Task: estimate the HSE06 result for Fe2Ra3O8 [R-3m].
Answer: calculated band gap 1.65 eV

Task: estimate the r²SCAN+rVV10 result for Pa3ScRb4Te8 [R-3m].
Answer: nearest neighbours (Sc–Te) 3.00 Å, nearest neighbours (Pa–Te) 3.13 Å and nearest neighbours (Rb–Te) 3.55 Å

Q: What does r²SCAN + spin-orbit coupling give for InAuS [P21/c]?
A: The valence spin splitting is 0.00 meV, the valence spin splitting coefficient α is 0.00 eV Å, the conduction spin splitting is 0.00 meV and the conduction spin splitting coefficient α is 0.00 eV Å.

Task: estimate the r2SCAN result for SnPd2BaS4 [I-42m].
Answer: interband ε2 (3 eV) 4.4 and interband ε2 (5 eV) 5.7

Q: What does r²SCAN+U give for Cr2Mg2O7 [P-1]?
A: The electron effective mass is 4.80 m_e.

Q: What does r2SCAN give for Zn12Ca [I4/mmm]?
A: The formation energy is -0.15 eV/atom.

Q: What does r2SCAN give for BaRhZnIn [R3m]?
A: The states at the Fermi level is 0.83 per eV per atom.

Task: estimate the r2SCAN result for SnGa2MgO6 [R3].
Answer: mean Bader charge (Mg) 1.76 e, mean Bader charge (Ga) 1.99 e, mean Bader charge (Sn) 2.55 e and mean Bader charge (O) -1.38 e

Task: estimate the r2SCAN result for IrRuRh2Se8 [P2/m].
Answer: interband ε2 (3 eV) 19 and interband ε2 (5 eV) 8.6

Task: estimate the r²SCAN+U result for FeGeMoO6 [P42nm].
Answer: electron density of states mass 8.7 m_e, effective density of conduction states at 300 K 6.4e+20 per cm³, distance to the next conduction band of its spin 0.00 eV, hole mass 5.7 m_e, hole density of states mass 9.7 m_e and effective density of valence states at 300 K 7.6e+20 per cm³

Task: estimate the r²SCAN+rVV10 result for HfAgTlSe3 [P21/m].
Answer: electrons per atom (filled shells, Tl 6s) 1.9, band centre from the valence band top (filled shells, Tl 6s) -4.77 eV, electrons per atom (filled shells, Tl 6p) 1.0, electrons per atom (filled shells, Ag 4d) 9.8, band centre from the valence band top (filled shells, Ag 4d) -4.31 eV and electrons per atom (filled shells, Hf 5d) 2.7

Task: estimate the r2SCAN result for GaIn2Ag2 [C2/m].
Answer: states at the Fermi level 0.33 per eV per atom